First-principles data

formula & symmetry & system & method & remark & result \\
\hline
gas-phase reaction AlH2(NEt2) → AlH2 + NEt2 & - & - & r2SCAN-D4//PBE0-D3(BJ) & not checked against measurements & bond dissociation enthalpy (BDE) at 298 K 363.4 kJ mol⁻¹ \\
calcium- and zirconium-codoped wurtzite GaN, with 12.5% and 12.5% of cation sites occupied, respectively & - & zero stress, single Ga$_{36}$Ca$_6$Zr$_6$N$_{48}$ SQS, lowest-energy unconstrained switching path found, 48 f.u. reversed & LDA & not checked against measurements & switching barrier E$_b$ 73.9 meV per formula unit \\
C & Fd-3m & interstitial Fe, neutral, 2 unpaired electrons & HSE06 (partly with r2SCAN force constants) + T-matrix & not checked against measurements; leaves out scattering by the defect's spin or reorientation; from a small supercell, whose images affect the defect strongly & phonon frequency at the scattering resonance 5.9 THz \\
aqueous conversion of [RuO2F(OH)2]⁻ (trigonal bipyramidal, singlet) to [RuO2F(OH)2]⁻ (trigonal bipyramidal, triplet) & - & - & ωB97M-V/SMD//B3LYP-D4 with 12 explicit outer waters and a learned potential's vibrations & not checked against measurements; unsure by about 10 kJ/mol; a closed shell was kept, though an open one is lower & ΔG°(25 °C) 3.0 kJ mol⁻¹ \\